First-principles data

pristine TiN(100), reaction Mo(MeCp)(CO)2(NO) → O* + C8H7MoNO2* (Mo(MeCp)(CO)2(NO) = dicarbonyl(methylcyclopentadienyl)(nitrosyl)molybdenum) at a full inhibitor layer of aniline (bound by aniline → C6H6N* + ½ H2; 4.5 per nm²), A = 1.78 nm² per cell by rev-vdW-DF2//r²SCAN+rVV10 (remark: not checked against measurements; from a constrained structure, not a true saddle; its electronic state is in doubt) -> activation energy Ea referenced to the adsorbed state 4.00 eV
amorphous HfO2 with 6.7 OH per nm², reaction C2H5S2* → C2H4S + S* + H* at a full inhibitor layer of 1,2-ethanedithiol (bound by ethanedithiol + OH* → C2H5S2* + H2O; 3.3 per nm²), 1.19 nm² cell by HSE06-D3(BJ)//r²SCAN+rVV10 (remark: r2SCAN+rVV10 missed its lab check on layers' densities and losses; one patch of a glass that a learned potential made) -> activation energy Ea 2.30 eV, reaction energy ΔE, products in the adsorbed state 0.97 eV, overall reaction energy to the desorbed, non-interacting products 1.86 eV, reaction energy for desorption of the gaseous product 0.89 eV